Computed values

compound & space group & case & functional & remark & result \\
\hline
Ge8S3Se3Te2 & Cm & sheet, 2 layers & r²SCAN+rVV10 & - & theoretical Eg^dir 1.099 eV \\
Nb3B2 & P4/mbm & Ti substituting for Nb (6-fold site), 1 in 18 & r2SCAN meta-GGA & - & unit-cell parameter a 6.199 Å; c-axis length 3.288 Å; doped-site bond distance d_avg, averaged over the 6 nearest neighbours 2.455 Å; change in cell volume per atom -0.404 % \\
NbW5Mo4 (110) & P4/mmm, No. 123 & 6.7-Å-thick slab & HSE06 hybrid DFT & - & mean density of states in a window of roughly ±0.2 eV centred on EF 0.733 states/eV per atom \\
MnFe2Ni (100) & I4/mmm, No. 139 & 5.2-Å-thick slab & r2SCAN meta-GGA & - & magnetization M 2.5 Bohr magnetons per atom \\
wolframite InNbO4 & - & Ga-for-Nb substitution (Ga_Nb), 1/4 substitution & r2SCAN meta-GGA & - & M_tot per cell 2 Bohr magnetons; maximum local spin moment 0.765 Bohr magnetons \\
BaCo2P2O8 & R-3, No. 148 & neutral Co vacancy defect (Vac_Co), supercell of 52 atoms & DFT (PBEsol) & - & mean density of states in a window of roughly ±0.4 eV centred on EF 0.319 states/eV per atom; spin polarization near EF -97.19 %; M_tot per cell 23 Bohr magnetons; maximum local spin moment 2.720 Bohr magnetons \\
CaLaAgSe3 & P21/m, No. 11 & - & OFR2 & doubtful: it includes the strain energy of another functional's geometry & formation energy from the elements -1.6 eV atom⁻¹ \\
PbSn3Se4 & Cmmm, No. 65 & S-for-Se substitution (S_Se) (next to 1 Pb and 5 Sn), 1/16 substitution & r2SCAN meta-GGA & doubtful: the cells may differ in a second way, such as a distortion that only some of them made, so their differences needn't come from the stated change & substitution energy E_sub 0.0 eV \\
ZnGaNO & Pmc21, No. 26 & neutral Ga-on-Zn antisite defect (Ga_Zn), 32 atoms per supercell, pure elements as reference & PET-OMat-S (machine-learned potential) & - & formation enthalpy 0.1 eV \\
ScSe2 & - & neutral Se vacancy defect (Vac_Se) (3-fold site) in a sheet, supercell of 36 atoms & HSE06 hybrid DFT & - & theoretical widest DOS gap near the Fermi level EF 2.451 eV; theoretical HOMO-LUMO gap 2.451 eV \\
YAu2Ga2 & P4/nmm, No. 129 & - & DFT (PBEsol) & - & lowest zone-center optical phonon frequency (negative if imaginary) 39.73 cm^-1 \\
PdAu2Cu4Sn5 & P3m1, No. 156 & Ni-for-Cu substitution (Ni_Cu) (site 1 of 4), 1/12 substitution & DFT (PBEsol) & doubtful & substitution energy E_sub -0.6 eV \\
G-phase MnAl12 & - & Cr-for-Al substitution (Cr_Al), 1/24 substitution & PBEsol+SOC & - & mean density of states in a window of roughly ±0.4 eV centred on EF 0.420 states/eV per atom; M_tot per cell 3.576 Bohr magnetons; maximum local spin moment 2.678 Bohr magnetons; maximum on-site orbital magnetic moment (absolute value) 0.011 Bohr magnetons \\
HfTe2Cl2 & C2/m, No. 12 & - & r2SCAN meta-GGA & doubtful: it includes the strain energy of another functional's geometry & formation energy from the elements -1.2 eV atom⁻¹ \\
MgScRhPt (110) & F-43m, No. 216 & 6.7-Å-thick slab & r2SCAN meta-GGA & - & mean density of states in a window of roughly ±0.2 eV centred on EF 0.429 states/eV per atom \\
SrMg3SnN4 (010) & Cm, No. 8 & 6.9-Å-thick slab & optPBE-vdW & doubtful: it includes the strain energy of another functional's geometry & surface formation energy 1.5 J m⁻² \\